DFT results

With r²SCAN+rVV10 on rescaled rev-vdW-DF2 geometries, we obtain for outward diffusion of N at the Ru(10-11) surface (the most weakly bound atom of an adsorbed layer of 4.5 N atoms/nm² (3 per cell), with the others left on the surface, from its most stable site up to 2.15 Å deep to that on the surface) (remark: not checked against measurements) an overall barrier (without zero-point energy) of 0.00 eV.